Calculated properties

At the r2SCAN ΔSCF level, a Zn atom (neighbours O at 1.95, 1.98 and 1.99 Å; H at 1.61 Å; nearest metal Zn at 2.82 Å; 1.61 Å from the defect) at interstitial H (charge -1; as H on metal; nearest metals Zn at 1.6 Å, Zn at 1.7 Å, Zn at 2.4 Å, Zn at 2.5 Å and In at 3.1 Å) in amorphous In-Zn oxide (In:Zn = 1:5) (remark: not checked against measurements; a learned potential made the glass; usually not the lowest form at this charge; without the cell's charged background, about 0.2 eV higher per unit of positive charge) shows a Zn 2p core-level shift (CLS) from the mean Zn binding energy in the pristine film of -0.06 eV.